Relaxed structures from a DFT study of interstitial H next to interstitial H in InGaAs2 (P-4m2); In and Ga in alternate (001) planes (the real alloy is mostly random)

They can include metastable forms, forms that only their symmetry keeps from distorting, and reference structures, such as a clean host or a free molecule. Many lattices were held, and may come from another functional. Learned potentials proposed many of the starting structures, and made any amorphous part.

A supercell with the defect (32 As, 16 Ga, 2 H and 16 In atoms), relaxed in r2SCAN:
66
Lattice="8.306 -8.306 0 8.306 8.306 0 0 0 11.8449" pbc="T T T"
In 8.307 -8.294 0.003
In 4.152 0.011 0.004
In 8.292 0.022 0.003
In 12.473 0.021 0.003
In 8.308 4.167 -0.001
H 10.39 -2.208 0.346
As 8.302 -6.223 1.602
As 4.148 -2.07 1.6
As 8.263 -2.074 1.616
As 12.502 -2.075 1.615
As 4.156 2.083 1.602
As 8.303 2.091 1.601
As 12.461 2.091 1.602
As 8.311 6.237 1.6
Ga 6.209 -2.096 2.976
Ga 10.383 -2.089 2.973
Ga 2.076 2.063 2.96
Ga 6.229 2.064 2.968
Ga 10.382 2.067 2.959
Ga 14.535 2.064 2.968
Ga 6.251 6.209 2.976
Ga 10.382 6.216 2.958
As 6.227 -4.168 4.332
As 10.382 -4.169 4.327
As 2.077 -0.014 4.321
As 6.226 -0.014 4.326
As 10.382 -0.009 4.322
As 14.538 -0.014 4.325
As 6.233 4.138 4.333
As 10.382 4.141 4.323
In 8.306 -8.296 5.919
In 4.151 -4.139 5.921
In 8.306 -4.144 5.928
In 12.459 -4.142 5.927
In 4.152 0.012 5.921
In 8.304 0.011 5.919
In 12.46 0.012 5.918
In 8.308 4.167 5.923
As 8.305 -6.227 7.515
As 4.151 -2.066 7.519
As 8.304 -2.066 7.519
As 12.461 -2.065 7.518
As 4.156 2.08 7.516
As 8.304 2.088 7.512
As 12.462 2.089 7.511
As 8.308 6.24 7.52
Ga 6.227 -2.088 8.881
Ga 10.383 -2.093 8.874
Ga 2.077 2.046 8.871
Ga 6.229 2.064 8.877
Ga 10.383 2.092 8.855
Ga 14.537 2.065 8.877
Ga 6.232 6.219 8.881
Ga 10.383 6.22 8.885
As 6.224 -4.167 10.24
As 10.383 -4.211 10.221
As 2.077 -0.018 10.249
As 6.223 -0.01 10.242
As 10.383 0.032 10.221
As 14.541 -0.01 10.242
As 6.236 4.139 10.239
As 10.382 4.147 10.243
H 10.379 -1.817 11.552
In 8.297 -4.152 11.839
In 4.152 -4.14 11.843
In 4.163 4.152 11.838

A supercell with the defect (32 As, 16 Ga, 2 H and 16 In atoms), relaxed in HSE06:
66
Lattice="8.306 -8.306 0 8.306 8.306 0 0 0 11.8449" pbc="T T T"
In 8.308 -8.295 0.004
In 4.151 -4.142 0
In 4.151 0.01 0.004
In 8.293 0.021 0.002
In 12.472 0.021 0.002
In 8.308 4.164 -0.001
H 10.386 -2.21 0.354
As 8.303 -6.223 1.599
As 4.148 -2.07 1.596
As 8.267 -2.074 1.608
As 12.499 -2.074 1.609
As 4.157 2.082 1.599
As 8.304 2.089 1.599
As 12.461 2.089 1.598
As 8.311 6.236 1.595
Ga 6.211 -2.096 2.973
Ga 10.383 -2.088 2.97
Ga 2.077 2.065 2.96
Ga 6.23 2.063 2.968
Ga 10.383 2.067 2.96
Ga 14.536 2.063 2.968
Ga 6.249 6.21 2.973
Ga 10.383 6.217 2.959
As 6.226 -4.167 4.335
As 10.383 -4.166 4.331
As 2.077 -0.012 4.326
As 6.226 -0.014 4.33
As 10.382 -0.009 4.327
As 14.54 -0.014 4.329
As 6.234 4.139 4.335
As 10.382 4.142 4.327
In 8.307 -8.297 5.921
In 4.152 -4.139 5.922
In 8.305 -4.143 5.926
In 12.46 -4.143 5.926
In 4.152 0.009 5.921
In 8.304 0.009 5.919
In 12.461 0.009 5.918
In 8.308 4.166 5.923
As 8.305 -6.226 7.511
As 4.151 -2.067 7.517
As 8.304 -2.067 7.516
As 12.461 -2.066 7.516
As 4.155 2.081 7.511
As 8.302 2.087 7.507
As 12.464 2.087 7.506
As 8.309 6.239 7.517
Ga 6.227 -2.087 8.882
Ga 10.383 -2.092 8.876
Ga 2.077 2.051 8.872
Ga 6.228 2.065 8.877
Ga 10.383 2.091 8.853
Ga 14.537 2.065 8.877
Ga 6.232 6.22 8.882
Ga 10.383 6.221 8.886
As 6.222 -4.166 10.244
As 10.383 -4.205 10.23
As 6.223 -0.009 10.246
As 10.383 0.032 10.226
As 14.542 -0.009 10.246
As 6.237 4.14 10.243
As 10.383 4.145 10.247
As 2.077 -0.015 10.252
H 10.375 -1.825 11.553
In 8.295 -4.154 11.838
In 4.164 4.151 11.838

A supercell with the defect (32 As, 16 Ga, 2 H and 16 In atoms), relaxed in PBEsol:
66
Lattice="8.306 -8.306 0 8.306 8.306 0 0 0 11.8449" pbc="T T T"
In 8.308 -8.292 0.004
In 4.152 0.014 0.004
In 8.291 0.024 0.002
In 12.474 0.024 0.002
H 10.387 -2.198 0.374
As 8.303 -6.22 1.602
As 4.148 -2.067 1.599
As 8.27 -2.073 1.608
As 12.496 -2.073 1.608
As 4.157 2.086 1.602
As 8.303 2.093 1.602
As 12.462 2.092 1.601
As 8.311 6.239 1.599
Ga 6.211 -2.102 2.97
Ga 10.383 -2.093 2.967
Ga 2.077 2.06 2.96
Ga 6.229 2.059 2.968
Ga 10.383 2.063 2.958
Ga 14.536 2.059 2.968
Ga 6.248 6.204 2.97
Ga 10.383 6.212 2.958
As 6.226 -4.17 4.332
As 10.383 -4.17 4.327
As 2.077 -0.016 4.322
As 6.226 -0.019 4.325
As 10.382 -0.013 4.322
As 14.539 -0.019 4.325
As 6.233 4.136 4.332
As 10.383 4.138 4.322
In 8.307 -8.293 5.921
In 4.151 -4.138 5.921
In 8.306 -4.14 5.926
In 12.459 -4.139 5.926
In 4.152 0.014 5.921
In 8.304 0.012 5.918
In 12.461 0.013 5.917
In 8.308 4.168 5.92
As 8.305 -6.222 7.515
As 4.151 -2.065 7.519
As 8.305 -2.064 7.519
As 12.461 -2.063 7.52
As 4.154 2.085 7.515
As 8.303 2.09 7.511
As 12.463 2.09 7.511
As 8.309 6.241 7.519
Ga 6.227 -2.091 8.881
Ga 10.383 -2.098 8.878
Ga 2.076 2.047 8.872
Ga 6.228 2.062 8.877
Ga 10.382 2.085 8.852
Ga 14.537 2.062 8.877
Ga 6.232 6.216 8.88
Ga 10.383 6.217 8.885
As 6.224 -4.169 10.241
As 10.383 -4.208 10.226
As 2.077 -0.019 10.249
As 6.222 -0.012 10.241
As 10.382 0.023 10.226
As 14.543 -0.012 10.242
As 6.237 4.138 10.241
As 10.383 4.141 10.243
H 10.376 -1.795 11.551
In 8.299 -4.152 11.838
In 4.151 -4.139 11.843
In 4.162 4.154 11.836
In 8.309 4.168 11.844

A supercell with the defect (32 As, 16 Ga, 2 H and 16 In atoms), relaxed in RPBE:
66
Lattice="8.306 -8.306 0 8.306 8.306 0 0 0 11.8449" pbc="T T T"
In 8.307 -8.29 0.003
In 4.151 -4.137 0
In 4.152 0.016 0.003
In 8.292 0.026 0.002
In 12.473 0.026 0.002
In 8.308 4.169 0
H 10.387 -2.203 0.354
As 8.303 -6.22 1.603
As 4.147 -2.065 1.599
As 8.263 -2.071 1.615
As 12.503 -2.071 1.615
As 4.157 2.087 1.603
As 8.304 2.093 1.603
As 12.461 2.093 1.603
As 8.313 6.24 1.599
Ga 6.205 -2.103 2.975
Ga 10.382 -2.094 2.966
Ga 2.077 2.06 2.96
Ga 6.23 2.058 2.967
Ga 10.383 2.062 2.96
Ga 14.535 2.058 2.967
Ga 6.254 6.203 2.975
Ga 10.383 6.212 2.959
As 6.226 -4.173 4.331
As 10.383 -4.171 4.325
As 2.077 -0.017 4.321
As 6.226 -0.019 4.325
As 10.383 -0.015 4.321
As 14.539 -0.019 4.324
As 6.233 4.133 4.332
As 10.382 4.138 4.322
In 8.307 -8.291 5.92
In 4.151 -4.135 5.922
In 8.306 -4.136 5.926
In 12.459 -4.136 5.926
In 4.152 0.016 5.921
In 8.305 0.013 5.918
In 12.46 0.013 5.917
In 8.308 4.171 5.923
As 8.303 -6.22 7.514
As 4.151 -2.063 7.52
As 8.305 -2.062 7.521
As 12.46 -2.062 7.521
As 4.156 2.086 7.515
As 8.301 2.09 7.51
As 12.465 2.09 7.51
As 8.309 6.243 7.521
Ga 10.383 2.09 8.848
Ga 6.227 -2.091 8.881
Ga 10.383 -2.097 8.881
Ga 2.077 2.04 8.867
Ga 6.229 2.062 8.878
Ga 14.537 2.062 8.878
Ga 6.232 6.216 8.881
Ga 10.383 6.216 8.886
As 6.223 -4.169 10.24
As 10.383 -4.215 10.221
As 2.077 -0.02 10.248
As 6.223 -0.013 10.241
As 10.383 0.031 10.22
As 14.542 -0.013 10.241
As 6.237 4.137 10.24
As 10.383 4.141 10.243
H 10.376 -1.813 11.551
In 8.298 -4.151 11.838
In 4.163 4.155 11.837
